Simulation summary

(103) FeCuZn surface [No. 129] / r2SCAN / surface energy: 1.72 J/m²
cubic perovskite SrNbO3 [Pm-3m], (100) surface / r2SCAN / surface energy: 1.31 J/m²
Ti3Zn2O [P4132], (221) surface / r2SCAN / surface energy: 1.93 J/m²
(001) ErCoB surface [No. 62], spin-unpolarized / r2SCAN / surface energy: 1.66 J/m²
(116) Ti₄ZnSi₇ surface [No. 119] / r2SCAN / surface energy: 1.66 J/m²
(101) HfVMo surface [No. 74] / r2SCAN / surface energy: 2.70 J/m²
TaCo2B2 [C2/m], (20-1) surface / r2SCAN / surface energy: 2.78 J/m²
RbGd2CuTe4 [Cmcm], (131) surface / r2SCAN / surface energy: 0.40 J/m²